Compound & Symmetry & System & lab value & Method & Remark & Result \\
\hline
barium strontium zinc silicide (BaSrZn$_2$Si$_2$) & No. 164 & - & - & HSE06 & doubtful: the k-mesh, or the interpolation on it, may be too coarse & density of states N(E) averaged over approximately E$_F$ ± 0.2 eV 0.145 states/eV per atom \\
BaAu$_3$Ga$_2$ intermetallic & No. 191 & - & - & r2SCAN & - & density of states N(E) averaged over approximately E$_F$ ± 0.2 eV 0.398 states/eV per atom; Drude plasma energy ħω_p averaged over directions 5.929 eV; in-plane Drude plasma frequency 4.388 eV; intraband plasma frequency ω$_p$ (E ∥ c) 8.182 eV; orientationally averaged ρλ figure of merit 12.42 10⁻¹⁶ Ω m²; basal-plane ρλ 17.76 10⁻¹⁶ Ω m² \\
NaKTeBr$_6$ & No. 149 & - & - & B3PW91 & - & calculated energy gap 3.70 eV \\
HgCa$_2$NP & No. 123 & - & - & PBEsol & - & E$_{form}$ -0.61 eV atom⁻¹ \\
CdZn3Se4 & R3m & -1.2% biaxial strain in the (11-20) plane & - & PET-OMAD-S (machine-learned potential) & without LO-TO splitting & highest Γ-point phonon frequency 238 cm^-1 \\
Ta$_2$CoAl$_3$ intermetallic & No. 166 & 5 GPa & - & EAM (force field) & doubtful: it relaxed to a cell whose proportions differ from the given one's by over 8% & average volume per atom 15.4 Å3/atom \\
LaHTeS & No. 6 & - & - & r2SCAN & - & directionally averaged hole effective mass (harmonic mean) 0.659 m_e; isotropic shear modulus μ (Hill approximation) 12.46 GPa; Young's modulus (Voigt–Reuss–Hill average) 32.92 GPa; highest Gamma-point phonon wavenumber of the calculated cell 2616 cm^-1; Poisson's ratio from the Hill-averaged bulk and shear moduli 0.321; longitudinal wave velocity of the polycrystalline aggregate 3.178 km s⁻¹ \\
zinc-blende CdSe & - & under biaxial strain of -2% in the (110) plane & unstrained CdSe (zincblende, F-43m): zone-centre TO phonon 169 cm⁻¹ (300 K) & PET-OMat-S (machine-learned potential) & without LO-TO splitting & highest Γ-point phonon frequency 163 cm^-1 \\
NaK$_3$S$_4$O$_{10}$ & No. 6 & - & - & PBEsol & without LO-TO splitting & highest Γ-point phonon frequency 1156 cm^-1 \\
Zn$_3$Cd$_3$S$_2$Se$_4$ & No. 156 & ε_[1-100] = +1.6%, uniaxial & - & M06-SX & - & calculated lowest direct band-gap energy E$_{dir}$ 1.840 eV \\
Ta$_2$Ti$_3$Ir intermetallic & No. 166 & - & - & SevenNet-0 (machine-learned potential) & - & bulk modulus 162 GPa \\
Zn$_7$S$_3$Te$_4$ & No. 44 & - & - & PBEsol & - & calculated lowest direct band-gap energy E$_{dir}$ 0.610 eV \\
CaKBN$_2$ & No. 119 & - & - & PET-MAD-S 1.6 (machine-learned potential) & - & average volume per atom 20.6 Å3/atom \\
MnNi2Al & Fm-3m & - & - & HSE06 & without LO-TO splitting & highest Γ-point phonon frequency 303 cm^-1 \\
In$_7$Zn$_2$ intermetallic & No. 162 & - & - & HSE06 & - & E$_{form}$ 0.05 eV atom⁻¹ \\
ordered MgS$_{0.25}$Te$_{0.75}$ & No. 160 & - & - & PBEsol & - & CBM effective mass 0.22 m_e \\
Li$_2$GeSe$_2$Te & No. 44 & under biaxial strain of +1.5% in the (001) plane & - & HSE06 & - & calculated energy gap 1.77 eV \\
yttrium scandium aluminum nitride (YScAlN$_3$) & No. 12 & - & - & SCAN+rVV10 & doubtful: it includes the strain energy of another functional's geometry & E$_{form}$ -1.78 eV atom⁻¹ \\
titanium tantalum carbide (TiTa$_2$C$_3$) & No. 12 & - & - & HSE06 & - & density of states N(E) averaged over approximately E$_F$ ± 0.4 eV 0.238 states/eV per atom \\
WSiO$_4$ & No. 109 & in the RuWO$_4$ lattice & - & HSE06 & doubtful & calculated lowest direct band-gap energy E$_{dir}$ 0.849 eV \\
La2Pd3Ge & R-3m & - & - & PET-OMat-S (machine-learned potential) & - & isotropic shear modulus μ (Hill approximation) 14.93 GPa; Young's modulus (Voigt–Reuss–Hill average) 42.52 GPa; single-crystal elastic constant C11 126.0 GPa; single-crystal elastic constant C12 75.96 GPa; single-crystal elastic constant C13 73.13 GPa; single-crystal elastic constant C33 136.8 GPa \\
Tl$_3$SrBa$_2$S$_3$Cl$_3$ & No. 8 & - & - & rVV10 & - & longitudinal wave velocity of the polycrystalline aggregate 2.787 km s⁻¹; aggregate shear-wave velocity V$_S$ 1.445 km s⁻¹; elastic Debye temperature θ$_D$ 150.5 K \\
SrMgAu$_2$Zn$_2$ intermetallic & No. 164 & - & - & r2SCAN & without LO-TO splitting & highest Γ-point phonon frequency 220 cm^-1 \\
Mg$_4$IrPdIn$_2$ intermetallic & No. 187 & - & - & MACE-MPA-0 (machine-learned potential) & - & E$_{form}$ -0.37 eV atom⁻¹ \\